Simulation summary

According to DFT (PBEsol), the (11-20) surface of Sr2FeAuO6 (R-3) (11.2 Å film) (remark: not the ground state) has a surface energy σ of 0.64 J/m^2. According to DFT-LDA, TiPdCuIn(110) surface (No. 216) (d$_{slab}$ = 8.9 Å) (remark: doubtful: it includes the strain energy of another functional's geometry) has a surface energy σ of 1.89 J/m^2. At the PET-OMat-S (machine-learned potential) level, SrNiAl$_{2}$(11$\bar{2}$0) surface (No. 160) (d$_{slab}$ = 10.5 Å) shows a surface energy σ of 0.91 J/m^2. At the DFT (r2SCAN) level, the (10-10) surface of Zr3MnAl3Si2 (P-62m) (17.0 Å film) shows a surface energy σ of 1.67 J/m^2. At the EAM (force field) level, Pt$_{2}$Ag$_{3}$(10$\bar{1}$1) surface (No. 166) (d$_{slab}$ = 7.2 Å) shows a surface energy σ of 1.60 J/m^2. At the SCAN+rVV10 level, Pt$_{7}$Ag$_{2}$(0001) surface (No. 162) (d$_{slab}$ = 6.9 Å) (remark: doubtful: it includes the strain energy of another functional's geometry) shows a surface energy σ of 1.78 J/m^2. According to DFT (PBEsol), La$_{6}$GeTe$_{3}$S$_{2}$(010) surface (No. 12) (d$_{slab}$ = 12.9 Å) has a surface energy σ of 0.87 J/m^2. At the DFT (r2SCAN) level, the (100) surface of RbCl2 (I4/mmm) (9.0 Å film) shows a surface energy σ of 0.27 J/m^2. At the PET-OMat-S (machine-learned potential) level, the (0001) surface of Sc2Ni6Si (P-3m1) (5.3 Å film) shows a surface energy σ of 1.52 J/m^2. According to DFT (PBEsol), Rb$_{2}$TeBr$_{4}$I$_{2}$(101) surface (No. 87) (d$_{slab}$ = 19.1 Å) has a surface energy σ of 0.05 J/m^2. According to hybrid DFT (HSE06), the (100) surface of MgTiO3 (P-1) (20.1 Å film) has a surface energy σ of 0.82 J/m^2. At the DFT (PBEsol) level, CoNi$_{2}$Al$_{4}$(0001) surface (No. 166) (d$_{slab}$ = 6.5 Å) shows a surface energy σ of 1.82 J/m^2.